First-principles data

With r2SCAN, we obtain for Si: silicon with 2 Si added, in charge state +2, structure 4d6a33 a total energy change from the initial state of -0.86 eV.